With ωB97M-V//ωB97X-D3(BJ), we obtain for gaseous V(N(CH3)2)3(HCOO) a ground-state spin multiplicity of 2. Calculations on SiClF2(a) → SiF2(a) + Cl(a) on Ti5Si3(0001)-Si/Ti with optB88-vdW//rev-vdW-DF2 (remark: not checked against measurements; the program warned about an electronic state) yield a reaction energy (each species adsorbed separately) of -1.28 eV. Calculations on the aqueous cleavage of the Si-O bond of Si(CH3)2-O in the ring Si(CH3)2O(SiH2O)3 (a cluster model of a low-k organosilicate) by acid hydrolysis with H3O⁺ (associative pathway, 3 additional explicit waters, etchant concentration 1 mol/L) with ωB97M-V/SMD//B3LYP-D4 (remark: this method missed its lab check; probably too high, as the hydronium must stay beside the bond) yield a gas-phase electronic part of the Gibbs energy barrier at 25 °C of -7.6 kJ/mol, a continuum solvation part of the Gibbs energy barrier at 25 °C of 45.5 kJ/mol, a zero-point part of the Gibbs energy barrier at 25 °C of 5.6 kJ/mol, a thermal enthalpy part of the Gibbs energy barrier at 25 °C of -2.5 kJ/mol and an entropic (-TΔS) part of the Gibbs energy barrier at 25 °C of 59.1 kJ/mol. With r2SCAN+rVV10//rev-vdW-DF2, we obtain for AlH(dmap) adsorbed on Al-terminated Ni2Al3(10-11) (dmap: 1-dimethylamino-2-propoxide) (remark: the same calculation in rev-vdW-DF2 missed its lab check) a formation energy (against Al(s), CH4(g), H2O(g), NH3(g) and H2(g)) of 2.11 eV. With rev-vdW-DF2, we obtain for subsurface interstitial B in stepped Rh(211) (1.4 × 10¹⁴ B atoms/cm², most stable position in the 2.15–4.3 Å depth range) a vibrational frequency of B in the fixed host (lowest of three modes) of 623 cm⁻¹, a vibrational frequency of B in the fixed host (middle of three modes) of 630 cm⁻¹ and a vibrational frequency of B in the fixed host (highest of three modes) of 634 cm⁻¹. With ωB97X-D3(BJ), we obtain for gaseous Nb(O)Et3⁻ (doublet, anion of: triethyloxoniobium) a Hirshfeld charge on the Nb atom of 0.64 e, a Hirshfeld charge on the O atom of -0.54 e, a least positive Hirshfeld charge on one ethyl ligand of -0.38 e, a most positive Hirshfeld charge on one ethyl ligand of -0.35 e, a Hirshfeld spin population on the Nb atom of 0.84 and a Hirshfeld spin population on the O atom of 0.00. Calculations on an F atom (bonded to 2 Hf of the surface) of reacted F2 (split into 2 × F (on Hf)) on amorphous HfO2 with 6.7 F atoms/nm² (areal coverage of 0.84 per square nanometer) with r2SCAN+rVV10 (remark: one small patch, and a learned potential made the glass; the surface is metastable, as it has a lower form; other products may be lower) yield a shortest bond length F-Hf (to the surface) of 2.08 Å, a longest bond length F-Hf (to the surface) of 2.34 Å and a height above the adsorbate-free surface's top heavy atom of -2.6 Å. Calculations on an O atom (neighbours Ga at 1.80 Å (which has 4 O), Ga at 1.84 Å (3 O); 2.34 Å from the defect) at an O vacancy (charge 0; the missing O was bonded to 3 Ga; nearest metals Ga at 1.2 Å, Ga at 1.7 Å, Ga at 2.6 Å, Ga at 3.1 Å and Ga at 3.1 Å) in amorphous Ga-Zn mixed oxide with a molar Ga-to-Zn ratio of 5:1 (broadening width 1 eV, energies corrected to reproduce the experimental peak in ZnO) with r2SCAN with half a core hole (remark: not checked against measurements; a learned potential made the glass; includes a lasting rearrangement of the glass) yield a peak cross-section of the O K-edge absorption (1st of 4 peaks) of 0.89 Mb, a peak cross-section of the O K-edge absorption (2nd of 4 peaks) of 1.19 Mb, a peak cross-section of the O K-edge absorption (3rd of 4 peaks) of 0.59 Mb and a peak cross-section of the O K-edge absorption (4th of 4 peaks) of 0.47 Mb.